Calculated properties

We ran DFT (LDA) on GaBSb<sub>2</sub> (space group P-6m2, #187) and found that its Fermi-surface average of v<sub>F</sub> is 3.864 10⁵ m/s.
When HfTlAlAs<sub>2</sub> (space group P-4m2, #115) is calculated with PET-OMat-S (machine-learned potential), the single-crystal elastic constant C11 is 42.50 GPa, the single-crystal elastic constant C12 is 36.79 GPa, the single-crystal elastic constant C13 is 16.25 GPa, the single-crystal elastic constant C33 is 39.21 GPa and the single-crystal elastic constant C44 is -1.31 GPa.
When MnFe<sub>3</sub>Co<sub>2</sub>Ni<sub>2</sub> (space group Fmmm, #69) (-1% biaxial strain in the (001) plane) is calculated with DFT-PBE, the maximum first-shell Ni–neighbour separation r<sub>max</sub> is 3.052 Å and the strain perpendicular to the (001) plane is 0.966 %.
We ran DFT-PBEsol on FeCo<sub>2</sub> (space group R3m, #160) (-1.5% biaxial strain in the (10-10) plane) and found that its V/N is 10.8 Å³ per atom.